First-principles data

TiCu$_2$Se$_2$Te (Imm2) was studied in DFT-PBEsol, where its formation enthalpy equals -0.4 eV per atom.